Computed values

When oxygen-site sulfur in monoclinic ZrO₂ (on the O site with 3 Zr neighbours at a mean 2.09 Å, net spin 0 μB at charge 0 and 1 μB at charge -1) is calculated with HISS (remark: such values missed their lab check), the vertical absorption energy for exciting an electron from the defect at charge -1 to the conduction band is 1.21 eV.
When the reaction Mo(cht)(CO)3 → C10H7MoO3* + H* (by C-H scission; Mo(cht)(CO)3 = tricarbonyl(cycloheptatriene)molybdenum) at a full inhibitor layer of aniline (bound by aniline → C6H6N* + ½ H2; 2.0 per nm²) on bare W(110) (1.48 nm² cell) is calculated with rev-vdW-DF2//r2SCAN+rVV10 (remark: not checked against measurements), the transition-state level, with the zero of energy at the separated reactants is -0.71 eV, the barrier height measured from the adsorbed state is 0.17 eV, the TS energy on the inhibited surface relative to that on the uninhibited surface, each at its best site is 4.54 eV and the ΔE_rxn (separated reactants → adsorbed products) is -1.33 eV.
When hafnium-site ruthenium in HfN [#225] (rich limits set by the pure elements or spontaneous vacancies, ignoring other compounds) is calculated with r2SCAN (remark: not checked against measurements), the dissolution energy of Ru from bulk Ru (Hf-rich) is 3.61 eV and the dissolution energy of Ru from bulk Ru (N-rich) is 2.73 eV.
We ran HSE06 on r2SCAN geometries on an O atom (bonded to 2 Ga and 1 Zn; to 1 In, 1 Ga and 1 Zn without the defect; 3.66 Å from the defect) at an O vacancy holding two H (charge 0; as one H on metal and a hydroxyl; the missing O was bonded to 3 In; nearest metals In at 2.0 Å, In at 2.1 Å, In at 2.3 Å, Zn at 3.0 Å and Zn at 3.2 Å) in InGaZnO₄ in the amorphous phase (remark: such values missed their lab check; a learned potential made the glass; it may ionize in a larger cell; includes a lasting rearrangement of the glass) and found that its ¹⁷O QCC (C_Q) is 4.90 MHz.
When the dissociation of adsorbed MoO(NH₂)Cl₂ into adsorbed MoO(NH)Cl₂ and H on Mo/N-terminated β-Mo₂N(001) is calculated with RPBE//rev-vdW-DF2 (remark: this method puts whole depositions too far uphill), the surface reaction energy ΔE, each adsorbate in its own cell is 0.22 eV.
We ran DD-RSH-CAM on a magnesium interstitial in cubic AlAs (remark: a further charge may be stable; a lower state may be missing; this method missed its lab check) and found that its highest stable charge q is 2 e.
When the removal of one surface atom as GaCl3(g) on Cl/GaAs(110) with 5.9 Cl atoms nm⁻² adsorbed on the originally clean surface (1.35 nm² cell) is calculated with rev-vdW-DF2//r2SCAN+rVV10 (remark: not checked against measurements; a rebuilt layer, which a real surface needn't reach; an upper bound), the removal energy at the easiest site found, with any ligands taken from the surface is 3.41 eV.
We ran RPBE//rev-vdW-DF2 on SiF₂CH₃ adsorbed on the Ir (111) facet (remark: the same calculation in rev-vdW-DF2 missed its lab check) and found that its ΔEf [CH₄(g)/SiH₄(g)/HF(g)/H₂(g) reference] is -2.70 eV.
We ran rev-vdW-DF2 on Co3/H-Si(111), with one H on every top Si atom (lowest form found, including any reaction with the surface) (remark: the same calculation in r2SCAN+rVV10 missed its lab check; an atom lies within the surface; includes the cost of raising sunken adatoms to the surface; it reacts with the surface, and a lower structure may well be missing) and found that its average adatom–adatom binding energy per atom of the cluster, isolated-adatom reference (positive = attractive) is 0.51 eV.
We ran r2SCAN+rVV10 on Sn(NMe2)4 adsorbed on bare Ru(0001) (coverage 0.99 per nm², intact) (remark: partly dissociated, with a bond stretched by over 18%; at best metastable, as a reacted form is lower in r2SCAN+rVV10) and found that its total Bader charge summed over the adsorbate atoms, net of nuclear charge is -0.38 e and its ΔΦ_ads is -1.16 eV.
We ran (RPA+rSE)@PBEsol//r2SCAN+rVV10 on the reaction O(surface) + 2 HF(g) → 2 F(surface) + H2O(g) on initially bare α-MoO3(010), after replacing 10.8 O per nm² by 2 F each (1.29 nm² cell) (remark: not checked against measurements; a rebuilt layer, which a real surface needn't reach; rSE may overbind here; the slab may be too thin) and found that its mean ΔE_rxn from zero up to this coverage is -0.55 eV.
We ran HSE06 (partly with r2SCAN force constants) + T-matrix and Boltzmann transport on aluminum-site germanium in AlSb [#216] (charge +1, no free-carrier scattering) (remark: the same calculation in r2SCAN missed its lab check on dopants that give free carriers; the defect's scattering is probably a little low) and found that its defect concentration giving ΔκL/κL,0 = −10% at 300 K is 1.8e+19 cm⁻³ and its defect concentration giving ΔκL/κL,0 = −50% at 300 K is 2.7e+20 cm⁻³.